First-principles data

Q: What does r2SCAN+rVV10//PBE0-D3(BJ) give for the gas-phase reaction SiH3OH → SiH2O + H2 (remark: not checked against measurements)?
A: The reaction enthalpy at 298 K is 184.8 kJ/mol.

Task: estimate the CCSD(T)//PBE0-D3(BJ) result for the gas-phase reaction TeH(OMe) → Te + MeOH (remark: not checked against measurements; spin-orbit coupling is treated only roughly).
Answer: reaction enthalpy at 298 K 39.2 kJ/mol

Task: estimate the ωB97M-V//PBE0-D3(BJ) result for the gas-phase reaction BH2(CF3) → BH + CHF3 (remark: not checked against measurements).
Answer: reaction enthalpy at 298 K 335.7 kJ/mol, Gibbs energy of reaction at 298 K and 1 bar 298 kJ/mol, Gibbs energy of reaction at 500 K and 1 bar 272 kJ/mol and Gibbs energy of reaction at 700 K and 1 bar 248 kJ/mol

Task: estimate the PW6B95-D3(BJ)//ωB97X-D3(BJ) result for the gas-phase ligand exchange Cu(dmap)2 + AlH3 → CuH(dmap) + AlH2(dmap) (dmap: 1-dimethylamino-2-propoxide) (remark: not checked against measurements).
Answer: reaction enthalpy at 298 K -93.1 kJ/mol

Task: estimate the r2SCAN+rVV10//PBE0-D3(BJ) result for the gas-phase reaction Hf(N(CH3)2)3Cp → Hf(N(CH3)2)2(CH3N)Cp + CH3 (remark: not checked against measurements).
Answer: reaction enthalpy at 298 K 294.4 kJ/mol

Q: What does r2SCAN-D4//ωB97X-D3(BJ) give for the abstraction reaction VOCl3 + H → VOCl2 + HCl in the gas phase (remark: the same calculation in ωB97M-V missed its lab check on transition metals' reaction enthalpies)?
A: The reaction enthalpy at 298 K is -73.5 kJ/mol.

Q: What does ωB97M-V//ωB97X-D3(BJ) give for the gas-phase reaction MoH2Cp2 + Si(NH2)4 → MoH2(NHSi(NH2)3)Cp + CpH (second reactant: a molecular model of an amino group; surface modeled: silicon nitride) (remark: not checked against measurements; the new group bends back onto the metal, which a surface may not allow)?
A: The reaction enthalpy at 298 K is 145.6 kJ/mol, the Gibbs energy of reaction at 100 °C and 1 bar is 136.4 kJ/mol, the Gibbs energy of reaction at 200 °C and 1 bar is 134.6 kJ/mol, the Gibbs energy of reaction at 300 °C and 1 bar is 133.1 kJ/mol and the Gibbs energy of reaction at 400 °C and 1 bar is 131.6 kJ/mol.

Q: What does r2SCAN-D4//ωB97X-D3(BJ) give for the gas-phase formation of Al(CH3)Cl2 and SiH2ClCH3 from Al(CH3)2Cl and SiH2Cl2 via ligand exchange (remark: not checked against measurements)?
A: The reaction enthalpy at 298 K is -70.7 kJ/mol.

Q: What does CCSD(T)//PBE0-D3(BJ) give for the gas-phase reaction SnMe3(NHiPr) → SnHMe3 + HN=CMe2 (remark: not checked against measurements)?
A: The reaction enthalpy at 298 K is 81.0 kJ/mol.

Task: estimate the ωB97M-V//ωB97X-D3(BJ) result for the gas-phase reaction Si(CH3)3(NHSi(CH3)3) + cyclo[NHSiH2NHSiH2] → Si(CH3)3(cyclo[NSiH2NHSiH2]) + Si(CH3)3(NH2) (second reactant: a molecular model of a silazane ring of two Si; surface modeled: silicon nitride) (remark: not checked against measurements; a structure keeps a stray imaginary mode).
Answer: reaction enthalpy at 298 K -11.9 kJ/mol, Gibbs energy of reaction at 100 °C and 1 bar -23.6 kJ/mol, Gibbs energy of reaction at 200 °C and 1 bar -26.6 kJ/mol, Gibbs energy of reaction at 300 °C and 1 bar -29.5 kJ/mol and Gibbs energy of reaction at 400 °C and 1 bar -32.4 kJ/mol

Q: What does ωB97M-V//PBE0-D3(BJ) give for the gas-phase reaction PH2(OEt) → PH + EtOH (remark: not checked against measurements)?
A: The reaction enthalpy at 298 K is 230.8 kJ/mol, the Gibbs energy of reaction at 298 K and 1 bar is 185 kJ/mol, the Gibbs energy of reaction at 500 K and 1 bar is 153 kJ/mol and the Gibbs energy of reaction at 700 K and 1 bar is 121 kJ/mol.

Task: estimate the ωB97M-V//PBE0-D3(BJ) result for the gas-phase reaction MoOI2 → MoI2 + O (remark: not checked against measurements).
Answer: reaction enthalpy at 298 K 626.7 kJ/mol

Task: estimate the r2SCAN-D4//PBE0-D3(BJ) result for the gas-phase reaction CoH(PF3)4 → CoH(PF3)3 + PF3 (remark: the same calculation in ωB97M-V missed its lab check).
Answer: reaction enthalpy at 298 K 216.3 kJ/mol

Task: estimate the PW6B95-D3(BJ)//ωB97X-D3(BJ) result for the gas-phase ligand exchange Ru(C2H5)Cp(CO)2 + SiH2Cl2 → RuCpCl(CO)2 + SiH2ClCH2CH3 (remark: not checked against measurements).
Answer: reaction enthalpy at 298 K -7.6 kJ/mol

Task: estimate the PBE0-D3(BJ) result for the gas-phase reaction AsH2(OiPr) → AsH + iPrOH (remark: not checked against measurements).
Answer: reaction enthalpy at 298 K 130.8 kJ/mol and reaction entropy at 298 K and 1 bar 153 J/(mol K)

Q: What does ωB97M-V//PBE0-D3(BJ) give for the gas-phase reaction Cu(hfac)2 + NH3 → Cu(NH2)(hfac) + Hhfac (hfac: hexafluoroacetylacetonato) (remark: not checked against measurements)?
A: The reaction enthalpy at 298 K is 113.0 kJ/mol, the Gibbs energy of reaction at 298 K and 1 bar is 95 kJ/mol, the Gibbs energy of reaction at 500 K and 1 bar is 81 kJ/mol and the Gibbs energy of reaction at 700 K and 1 bar is 66 kJ/mol.